DFT results

When Al substituting for Co at the coincidence interface of B20 CoSi(001) with N-terminated TiN(111) (one solute atom per 1.15 nm², matched at 6:15 surface cells, rotated by 0°, TiN strained by 1.5% and -2.4%) is calculated with PBEsol (remark: not checked against measurements; an idealized interface, with no sites tried inside the TiN; the interface was relaxed in a higher electronic state; the solute relaxes over 1 Å off that site), the minimum segregation energy over all sites, relative to a substitutional site in bulk CoSi (negative if bound) is -2.14 eV.